Within r2SCAN+rVV10, the cesium europium chloride Cs$_{3}$Eu$_{2}$Cl$_{7}$ (space group I4/mmm) is found to have a VBM offset between the two spin channels of 4.60 eV and a width of the fully spin-polarized energy window above the CBM of 0.06 eV.

K$_{4}$N$_{2}$Br$_{3}$ (space group C2/c) was studied in r2SCAN+rVV10, where its VBM offset between the two spin channels equals 3.49 eV and its width of the fully spin-polarized energy window above the CBM equals 0.28 eV.

Within DFT (r2SCAN), AmS$_{2}$O$_{9}$ (space group P$\bar{1}$) is found to have a VBM offset between the two spin channels of 0.02 eV and a width of the fully spin-polarized energy window above the CBM of 0.84 eV.

Within DFT (r2SCAN), BaIrTeO$_{6}$ (space group P312) is found to have a VBM offset between the two spin channels of 0.22 eV and a width of the fully spin-polarized energy window above the CBM of 1.77 eV.